Computed values

We ran DFT-r2SCAN on AuTeSe (space group P2/c, #13) and found that its density of states within about 0.4 eV of the Fermi level is 0.303 states/eV per atom.